When triclinic BiN₃S₄Cl₄ (P1̄) is calculated with r2SCAN+rVV10, the electron effective mass at 3° from the a axis is 3.9 m_0 and the m_e* at 11° from [011] is 34 m_0.